First-principles data

We ran r2SCAN on rhombohedral Cs2K4CdP2Te (R-3m) and found that its decomposition energy (negative if stable) is 39 meV atom⁻¹.